First-principles data

Ca2NF [P-3m1] by DFT-PBE → volume 16.1 Å³/atom
ordered Al0.5Ga0.5P0.5As0.5 [I212121] by GFN1-xTB (tight binding) → volume 22.2 Å³/atom
HgBa2CuO4 [P4/mmm] by DFT (r2SCAN) → volume 18.2 Å³/atom
BaPbHfZrO6 [Pmmm] by DFT-PBE → volume 14.8 Å³/atom